Calculated properties

Task: estimate the r2SCAN ΔSCF result for a Zn atom (with a share of the trapped electrons; neighbours O at 1.92, 2.04 and 2.37 Å; nearest metal Ga at 2.51 Å; 3.38 Å from the defect) at interstitial H (charge -1; as a hydroxyl; nearest metals Zn at 2.5 Å, Ga at 2.5 Å, Zn at 2.5 Å, Ga at 2.6 Å and Ga at 3.0 Å) in a-GaZnO (Ga:Zn = 1:1) (remark: not checked against measurements; a learned potential made the glass; metals trap two of the electrons; includes a lasting rearrangement of the glass; without the cell's charged background, about 0.2 eV higher per unit of positive charge).
Answer: ΔEB(Zn 2p) with respect to the pristine-film Zn average -0.01 eV

Q: What does PBEsol ΔSCF on r2SCAN+rVV10 geometries give for a surface O atom (bonded to 2 Ga, and to Al of the adsorbate; 0.2 Å below the adsorbate-free surface's top heavy atom; one of 2 alike) beside reacted AlMe2(OiPr) (split into C4H10AlO (on Ga and O) and CH3 (on Ga)) on bare β-Ga2O3(010) (coverage 0.73 per nm²) (remark: its lab check passed, but had no case like this; the surface is metastable, as it has a lower form; other products may be lower)?
A: The O 1s BE (vs. E_vac of the adsorbate-free surface, one-point calibration to experiment) is 536.34 eV and the O 1s binding energy shift relative to the substrate peak is -0.08 eV.

Task: estimate the optB88-vdW on rev-vdW-DF2 geometries result for an ordered monolayer of the thiol C6HF5S (R-SH → RS* + ½ H2, R = pentafluorophenyl) on bare Ta(110) surface (2-molecule cell, 3.72 molecules/nm²) (remark: not checked against measurements; noisy by about 0.05 eV).
Answer: work function Φ of the uncoated substrate 4.99 eV

Task: estimate the r2SCAN+rVV10//rev-vdW-DF2 result for the reaction 3 TaSi2(s) + TaH3Cp2(g) → 6 SiC(s) + 4 TaC(s) + 13/2 H2(g) (remark: this method missed its lab check, putting depositions too far uphill).
Answer: ΔE_rxn (electronic) -5.74 eV, reaction free energy at 200 °C with each gas at 1 bar -9.71 eV, reaction free energy at 300 °C with each gas at 1 bar -10.28 eV and reaction free energy at 400 °C with each gas at 1 bar -10.86 eV

Q: What does r2SCAN+rVV10 give for a single C atom on free-standing graphene with a six-atom, one-ring hole whose 6 edge atoms are each terminated by one H (at the saddle point for passage through the sheet) (remark: changing places with one of the sheet's atoms may be far easier)?
A: The distance from the midplane of the sheet is 1.49 Å, the Bader net charge Q_C is 0.01 e, the on-site magnetic moment of C within the PAW radius is 0.00 Bohr magnetons, the shortest distance from the guest C to the sheet's C is 1.43 Å, the max. atomic displacement (sheet) is 1.30 Å and the sheet deformation energy is 2.77 eV.

Q: What does DD-RSH-CAM give for a manganese substitutional on gallium (Mn(Ga)) in luzonite-type Ga3AlAs4 (alloy with ordered site occupancies) (remark: this charge state isn't settled)?
A: The shortest Mn–As separation, defect charge -1 is 2.54 Å and the off-centre displacement of the Mn atom at charge -1 is 0.00 Å.

Q: What does LAK on r2SCAN geometries give for a Ga atom (neighbours O at 1.79, 1.86, 1.87 and 1.92 Å; nearest metal In at 3.02 Å; 3.35 Å from the defect) at interstitial H (charge +1; as a hydroxyl; nearest metals Ga at 2.4 Å, Ga at 2.6 Å, Ga at 2.8 Å, In at 3.1 Å and Zn at 3.1 Å) in amorphous In-Ga-Zn oxide (In:Ga:Zn = 2:1:1) (remark: such values missed their lab check; a learned potential made the glass)?
A: The C_Q (e²qQ/h) of ⁷¹Ga is -15.6 MHz and the quadrupolar asymmetry parameter ηQ is 0.76.

Task: estimate the transition-state theory on r2SCAN+rVV10 result for the etch step HF(g) → F (on 1 Al) + H (on 1 O), with the surface's O-Al and O-Al parted (HF splitting its H-F bond, starting over Al and O) on a-Al2O3 surface at a coverage of 7.2 F nm⁻² (periodic slab with a lateral area of 1.11 nm²) (remark: not checked against measurements; one patch of a glass that a learned potential made; the surface is metastable, as it has a lower form).
Answer: log₁₀ of the surface reaction rate constant k (s⁻¹) from the adsorbed state at 25 °C 6.8, log₁₀ of the surface reaction rate constant k (s⁻¹) from the adsorbed state at 250 °C 9.5 and log₁₀ of the surface reaction rate constant k (s⁻¹) from the adsorbed state at 600 °C 11.0

Q: What does r2SCAN meta-GGA give for Al on In's site next to N on O's site in bixbyite In2O3 in Ia-3 (charge +2, C1 symmetry, atom: the defect's Al, with 4 O and 1 N as neighbours)?
A: The Einstein frequency along the stiffest axis (all other atoms fixed) is 488 cm⁻¹, the second-highest vibrational wavenumber from the single-atom partial Hessian (all other atoms frozen) is 460 cm⁻¹ and the ν̃_E (softest axis, all other atoms fixed) is 346 cm⁻¹.

Task: estimate the r2SCAN ΔSCF on r2SCAN+rVV10 geometries result for a W atom (bonded to 4 N, and to 3 N of the surface) of intact adsorbed W(NtBu)2(NMe2)2 on clean β-Si3N4(0001) slab (θ = 0.67 nm⁻²) (remark: not checked against measurements; the surface is metastable, as it has a lower form; partly dissociated, with a bond stretched by over 18%; less sure for a transition metal in a compound).
Answer: initial-state part of the W 4f7/2 shift (relative to W bonded to 4 N in gaseous W(NtBu)2(NMe2)2) 3.44 eV

Q: What does binary-encounter-Bethe (BEB) theory on Hartree-Fock orbitals with an ωB97M-V threshold give for gaseous CFBr (name: bromofluoromethylene) (remark: this method missed its lab check)?
A: The peak electron-impact total ionization cross section (TICS) is 6.32 Å².

Task: estimate the PBEsol on HSE06 geometries result for a Si dangling bond (backed by two Si and one O) with added F (charge 0; 0.2 Å into the Si from the interface; nearest its centre are F at 0.8 Å, Si at 0.8 Å and O at 2.0 Å) in a stack of Al2O3/Si(001) interface (remark: atoms' shifts narrowly missed their lab check; one small model of the interface).
Answer: initial-state Al 2p XPS shift produced by the defect at a single atomic site 3.2 Å from its center -0.01 eV, initial-state O 1s XPS shift produced by the defect at a single atomic site 3.5 Å from its center 0.03 eV, initial-state Si 2p XPS shift produced by the defect at a single atomic site 3.5 Å from its center 0.04 eV, initial-state Si 2p XPS shift produced by the defect at a single atomic site 3.7 Å from its center 0.11 eV, initial-state Al 2p XPS shift produced by the defect at a single atomic site 3.7 Å from its center 0.01 eV and defect-induced O 1s XPS binding energy shift in the initial-state approximation, averaged over 2 atoms located 3.8 Å from the center of the defect -0.03 eV

Q: What does r2SCAN meta-GGA give for a Ga atom (bonded to 4 O; 3.52 Å from the defect) at an O vacancy with two H 3.9 and 4.1 Å away (charge 0; as two H on metals; the missing O was bonded to 3 Ga; the metals nearest to the vacant site are Ga at 2.1 Å, Ga at 2.1 Å, Ga at 2.8 Å, Ga at 2.9 Å and Ga at 2.9 Å) in amorphous In-Ga oxide (In:Ga = 1:5) (remark: not checked against measurements; a learned potential made the glass; includes a lasting rearrangement of the glass; with the core hole its sign may differ)?
A: The initial-state Ga 1s binding energy relative to the average for gallium in the defect-free film is 0.22 eV and the initial-state Ga 1s core-level shift (CLS) from the same atom's binding energy in the pristine structure is 0.34 eV.

Q: What does rev-vdW-DF2//r2SCAN+rVV10 give for the reaction Cr* + F* + Hacac(g) → Cr(acac)* + HF(g) at a top Cr atom (originally bonded to 5 F) on CrF3(01-12) at its fivefold site (1.27 nm² cell) (remark: not checked against measurements; its electronic state is in doubt)?
A: The reaction energy ΔE for taking up the ligand is -1.36 eV.

Task: estimate the r2SCAN meta-GGA result for an Ga atom occupying an Ta site in amorphous Ta50Si20N30 (mean value over the sites sampled) (remark: not checked against measurements; a learned potential made the glass; some hops end in hardly any well; only 2 sites gave a value; sites were chosen for an easy hop of the host's atom).
Answer: vacancy-mediated migration barrier into an adjacent Ta vacancy 0.81 eV and vacancy-hop activation energy relative to Ta self-diffusion (migration barrier difference minus binding energy) -1.39 eV

Q: What does harmonic transition-state theory on RPBE//rev-vdW-DF2 give for the reaction Cu(iPr-amd)* → Cu(CH3CH(CH3)NC(CH3)NC(CH3)CH3)* + H* on Al/Cu-terminated θ-CuAl2(101) (iPr-amd: N,N'-diisopropylacetamidinate)?
A: The log10(kf/s⁻¹) at 200 °C is 0.6, the log10(kf/s⁻¹) at 300 °C is 3.0, the log10(kf/s⁻¹) at 400 °C is 4.7, the log₁₀(k_−1/s⁻¹), reverse step, per site with θ = 1 for each reacting adsorbate, T = 300 °C is 6.1 and the log10 of the probability of reaction per surface impingement from the gas at 300 °C is 0.0.

Task: estimate the r2SCAN meta-GGA result for an O atom (bonded to 2 In and 1 Ga; 2.18 Å from the defect) at an O vacancy with two H 3.5 and 4.1 Å away (charge 0; as two H on metals; the missing O was bonded to 1 In and 2 Ga; the metals nearest to the vacant site are Ga at 2.0 Å, In at 2.0 Å, Ga at 2.3 Å, In at 3.0 Å and In at 3.5 Å) in a-InGaO (In:Ga = 1:2) (remark: not checked against measurements; a learned potential made the glass; with the core hole its sign may differ).
Answer: initial-state O 1s binding energy relative to the average for oxygen in the defect-free film 0.06 eV and initial-state O 1s core-level shift (CLS) from the same atom's binding energy in the pristine structure 0.39 eV

Q: What does harmonic transition-state theory on RPBE//rev-vdW-DF2 give for the reaction Sc(Me-amd)Cp2* → Sc(Me-amd)(Cp)* + (Cp)* on Al/Sc-terminated Al3Sc(111) (Me-amd: N,N'-dimethylacetamidinate) (remark: no saddle, as the path falls straight to the products)?
A: The log₁₀(k_−1/s⁻¹), reverse step, per site with θ = 1 for each reacting adsorbate, T = 300 °C is -3.9 and the log10 of the probability of reaction per surface impingement from the gas at 300 °C is -20.4.

Q: What does RPBE//rev-vdW-DF2 give for Al(CH3) adsorbed on Al/Rh-terminated RhAl(110) precovered with 15.8 Al per nm² (1.01 nm² cell) (remark: the same calculation in rev-vdW-DF2 missed its lab check on clean surfaces; the surface itself rearranges)?
A: The ΔEf (vs. Al(s), CH4(g), H2(g)) is 0.65 eV and the adsorption energy penalty vs. the clean surface (positive = weaker binding) is 1.29 eV.

Task: estimate the r2SCAN meta-GGA result for an O atom (bonded to 4 In; 3.09 Å from the defect) at an O vacancy (charge 0; the missing O was bonded to 1 In and 2 Zn; nearest metals Zn at 1.6 Å, Zn at 1.6 Å, In at 1.8 Å, In at 3.1 Å and In at 3.6 Å) in amorphous In-Zn oxide (In:Zn = 5:1) (remark: such values missed their lab check; a learned potential made the glass).
Answer: ¹⁷O quadrupole coupling constant (C_Q) 3.58 MHz and quadrupolar asymmetry parameter ηQ 0.25

Task: estimate the optB88-vdW//rev-vdW-DF2 result for the bond-breaking step IrH(PF3)4* → Ir(PF3)4* + H* on oxygen-precovered iridium (111), 5.0 O nm⁻² (simulation cell of 1.61 nm² in the surface plane) (remark: the same calculation in rev-vdW-DF2 missed its lab check on clean surfaces' barriers; any barrier to entering the layer is left out; the saddle is mainly another motion than the bond's breaking).
Answer: transition-state energy referenced to the vapour-phase reactant -0.41 eV

Task: estimate the RPBE//rev-vdW-DF2 result for RhCl adsorbed on Si-terminated MnP-type RhSi(011) (axes b < a < c) precovered with 15.2 Si per nm² (1.58 nm² cell) (remark: the same calculation in rev-vdW-DF2 missed its lab check on clean surfaces; the surface itself rearranges).
Answer: ΔEf (vs. Rh(s), HCl(g), H2(g)) -1.59 eV

Q: What does rev-vdW-DF2 give for the reaction Al(iPr-amd)I* → Al(iPr-amd)* + I* on Al/Cu-terminated η2-CuAl(001) (axes b < c < a) (iPr-amd: N,N'-diisopropylacetamidinate)?
A: The r(Al···I) of the scissile bond in the transition structure is 3.34 Å, the magnitude of the imaginary vibrational wavenumber at the saddle point, slab kept rigid is 29 cm⁻¹, the net QTAIM charge on the adsorbate in the transition state is -1.44 e and the zero-point energy contribution to the forward activation barrier is -0.03 eV.

Task: estimate the r2SCAN ΔSCF on r2SCAN+rVV10 geometries result for a C atom (in C9H9O3Ru; bonded to 3 C and Ru; one of 2 alike) of the adsorbed product of the step Ru(dmbd)(CO)3 → C9H9O3Ru* + H* (Ru(dmbd)(CO)3 dissociates at a C-H bond of one of the diene's methyls; dmbd = 2,3-dimethylbutadiene) on Pt(111), with a quarter layer of O in fcc hollows (2×2) (coverage 0.94 per nm²) (remark: its lab check passed, but had no case like this; the program warned about the relaxation's electronic state; the product may have lower forms).
Answer: C 1s binding energy (referenced to the Fermi level, calibrated to one measured line) 284.05 eV

Task: estimate the r2SCAN meta-GGA result for ordinary Zr–O bond in the vicinity of the interface of amorphous ZrO2 on amorphous Al2O3 (1.3 Å into the amorphous ZrO2 from interface 1, total charge 0, reaction: Zr-O + H2 → Zr-H + H-O) (remark: one path at one site in one model; only H's modes are counted; not checked against measurements).
Answer: zero-point energy contribution to the forward reaction barrier for hydrogen (¹H) -0.103 eV, zero-point energy contribution to the forward reaction barrier for deuterium -0.073 eV, ΔZPE of the reverse barrier with hydrogen -0.122 eV, zero-point shift of the backward barrier, ²H -0.087 eV, ΔE_ZPE (reaction, H) 0.020 eV and reaction ZPE change, products minus reactants, with D 0.014 eV

Q: What does r2SCAN meta-GGA give for interstitial gold (Au(i)) diffusion in tungsten hemicarbide in P-31m?
A: The QB(Au, TS) from Bader charge analysis is -0.65 e, the Au magnetic moment at the saddle point is 0 Bohr magnetons, the relaxation volume ΔV_rel at the transition state is 18.7 Å³, the d_min(Au-C) at the TS is 2.39 Å and the d_min(Au-W) at the TS is 2.46 Å.

Q: What does r2SCAN+rVV10 give for an F atom (bonded to Xe, and to Ga of the surface) of intact adsorbed XeF2 on bare, unpassivated (10-10) GaN (θ = 1.01 nm⁻²) (remark: at best metastable, as a reacted form is lower)?
A: The d(F–Xe) is 2.21 Å, the bond length between adsorbate F and surface Ga is 1.95 Å and the Δz above the uppermost heavy atom of the adsorbate-free surface is 1.7 Å.

Task: estimate the r2SCAN meta-GGA result for an As dangling bond (backed by two Ga and one As) near the interface of Al2O3 on As-terminated GaAs(001) (1.6 Å into the GaAs from interface 2, the lower As-terminated (001) face of GaAs against Al2O3, total charge 0, reaction: As-H + H′2 → As-H′ + HH′) (remark: one path at one site in one model; an end point may not be fully relaxed; more than one step, with one saddle converged; the path dips below its end; not checked against measurements).
Answer: energy of the transition state relative to the final state 0.67 eV

Q: What does ωB97M-V//PBE0-D3(BJ) give for the gas-phase reaction Rh(Me-amd)(C2H4)2 + H2 → RhH(C2H4)2 + HMe-amd (Me-amd: N,N'-dimethylacetamidinato) (remark: not checked against measurements)?
A: The reaction Gibbs energy, ΔrG, at T = 700 K and p = 1 bar is 36 kJ/mol.

Q: What does r2SCAN meta-GGA give for wurtzite AlN with Sr on 25% of the cation sites and Sn on 25% of the cation sites (stress-free, one quasi-random Al24Sr12Sn12N48 cell) (remark: the gap is narrow, which makes responses unsure)?
A: The ε⊥^S (static, E ⊥ c) is 11.89 and the static relative permittivity εr along c at constant strain is 13.93.

Task: estimate the rev-vdW-DF2//r2SCAN+rVV10 result for the etch step (*O)2SiF2 + HCl(g) + NH3(g) → (*O)SiClF2 + *OH + NH3(g) (HCl breaking the Si-O back bond, with NH3 as the proton's relay) on α-quartz SiO2(0001) with 9.7 geminal silanols per nm² (1.44 nm² cell) (remark: not checked against measurements; a better way to the gas may need less).
Answer: desorption energy E_des of the volatile product 0.54 eV

Task: estimate the binary-encounter-Bethe (BEB) theory on G0W0 levels//ωB97X-D3(BJ) result for gaseous In(acac) (name: (acetylacetonato)indium) (remark: not checked against measurements).
Answer: total electron-impact ionization cross section at 70 eV 20.3 Å², total electron-impact ionization cross section at 100 eV 20.1 Å², total electron-impact ionization cross section at 200 eV 16.5 Å², total electron-impact ionization cross section at 500 eV 9.98 Å² and total electron-impact ionization cross section at 1000 eV 6.14 Å²